Crystal & Space group & Case & Theory & Remark & Result \\
\hline
orthorhombic Zr$_2$TiCo$_3$Cu$_6$ & Cmcm & - & SevenNet-l3i5 (machine-learned potential) & - & modulus of rigidity (Hill average) 28.64 GPa; Hill Young's modulus E$_H$ 80.94 GPa; highest Γ-point phonon frequency of the simulation cell 265.3 1/cm; energy relative to the Fmmm ordering -5.491 meV/atom; ν$_{VRH}$ 0.413; polycrystalline longitudinal sound velocity 4.869 km/s \\
tetragonal Sr$_2$RhH$_5$ & I4mm & - & DFT-LDA & - & cell volume per atom 12.9 A^3/atom \\
rhombohedral KInBr$_3$ & R3 & - & HSE06 hybrid DFT & - & calculated E$_g$ 2.39 eV \\
monoclinic InSb$_3$S$_2$Te$_4$ & Pm & - & GW (G0W0@HSE06) & - & calculated E$_g$ 0.73 eV \\
Ti2CrPt9 & P4/mmm & - & DFT (PBEsol) & - & formation enthalpy -0.67 eV/atom \\
Pb2Sn2MgSe5 & R3m & - & PET-OMat-S (machine-learned potential) & - & cell volume per atom 27.3 A^3/atom \\
Ba2CuAgSb2 & P-6m2 & -1% uniaxial strain along [11-20] & N12 & - & cell volume per atom 29.3 A^3/atom \\
tetragonal lead ferrotantalate (Pb$_2$FeTaO$_6$) & P4/mmm & -1.2% biaxial strain in the (110) plane & DFT (PBEsol) & not the ground state; doubtful & reflectivity at 589 nm 22.57 %; index of refraction n for 589 nm light 2.740; Im(ñ) at 589 nm 0.410; index of refraction n for 193 nm light 2.054; Im(ñ) at 193 nm 1.961 \\